At the PBEsol level, Li$_{2}$RhSb [F$\bar{4}$3m] shows a computed energy band gap of 0.00 eV. According to PBEsol, BaCaPtO$_{3}$ [C2/m] (remark: without LO-TO splitting) has a highest phonon wavenumber at q = 0 (without LO–TO splitting) of 665 1/cm. At the r²SCAN level, AgSbSn$_{2}$ [P4/mmm] (remark: doubtful: differences from other cells or methods may come from unequal k-meshes, smearings or other settings; without LO-TO splitting) shows a highest phonon wavenumber at q = 0 (without LO–TO splitting) of 96 1/cm. According to AM05, Ca$_{3}$AlO [Pm$\bar{3}$m] (-1% [110] uniaxial strain) has a computed energy band gap of 0.00 eV. At the PBEsol level, CaIrRuSn2 [I-4m2] shows a cell volume per atom of 21.4 Å3/atom. At the PBEsol level, hexagonal close-packed Rh (remark: doubtful) shows an average band velocity magnitude at E$_{F}$ of 3.893 10⁵ m/s. According to SevenNet-0 (machine-learned potential), HfTiN2O [I4mm] has a cell volume per atom of 15.9 Å3/atom. At the r²SCAN level, Ag2Sc2S3Se [C2] (+1% biaxial strain in the (001) plane) shows a cell volume per atom of 25.1 Å3/atom.